DFT results

TiCd2O4 (Pbam), on the lattice of Cd2SnO4 | SevenNet-l3i5 (machine-learned potential) (remark: without LO-TO splitting) | highest-frequency Γ mode without LO–TO splitting 604 1/cm
VLuN2F2 (P-4m2) | PET-MAD-S 1.6 (machine-learned potential) (remark: without LO-TO splitting) | highest-frequency Γ mode without LO–TO splitting 609 1/cm
MgCdF4 (Cmmm), -3% biaxial strain in the (010) plane | PET-OMAD-S (machine-learned potential) (remark: without LO-TO splitting) | highest-frequency Γ mode without LO–TO splitting 569 1/cm
GaIn6P5As2 (I4mm) | PET-OMat-S (machine-learned potential) (remark: without LO-TO splitting) | highest-frequency Γ mode without LO–TO splitting 285 1/cm
CoPt2Ni9 (P4/mmm) | MACE-MPA-0 (machine-learned potential) (remark: without LO-TO splitting) | highest-frequency Γ mode without LO–TO splitting 255 1/cm
Ge2SSe, sheet, +0.5% biaxial strain in its plane | DFT (PBE) (remark: doubtful: it relaxed to a cell whose proportions differ from the given one's by over 8%; without LO-TO splitting) | highest-frequency Γ mode without LO–TO splitting 299 1/cm
CSiO4 (P-6m2) | DFT (PBEsol) (remark: without LO-TO splitting) | highest-frequency Γ mode without LO–TO splitting 1333 1/cm
Ti2VZrGe2Si6 (C2) | PET-OMat-S (machine-learned potential) (remark: without LO-TO splitting) | highest-frequency Γ mode without LO–TO splitting 385 1/cm